Computed values

Crystal  System  Theory  Remark  Stable charge across the gap of Ge [e]
dangling bond on a germanium atom with two Ge and one O nearest neighbors, in the vicinity of the Al2O3/Ge(001) interface  distance from interface 1 0.8 Å, within Ge, upper (001) face adjoining Al2O3  r2SCAN  one site in one model; shallow levels aren't counted  -1
an O vacancy near the interface of GeO2 on Ge(001)  1.5 Å into the amorphous GeO2 from interface 1, at a site bonded to 2 Ge  TASK  one site in one model; shallow levels aren't counted  0.00
Si dangling bond (backed by two O and one Ge) with added Cl near the interface of SiO2 on Ge(001)  in the amorphous SiO2, 1.1 Å away from interface 2  r2SCAN  one site in one model; shallow levels aren't counted; a lower structure may be missing  0.00
germanium dangling bond back-bonded to three germanium atoms near the interface of HfO2 with Ge(001)  at a depth of 0.6 Å in Ge, measured from interface 2 between its lower (001) face and HfO2  TASK  one site in one model; shallow levels aren't counted  -1